crystal; space group; functional; average interband dielectric loss factor ε″ over the 800–2500 nm band
tetragonal Y-Sc-Mg-Co compound YScMgCo; No. 99; r2SCAN; 33